DFT results

Compound & Symmetry & Case & Functional & Remark & Cell spin magnetic moment [μB] \\
\hline
intermetallic Ni7Au2 & P-31m & Pt_Ni center (next to 6 Au and 6 Ni), 1/21 substitution & HSE06 & doubtful & 18.02 \\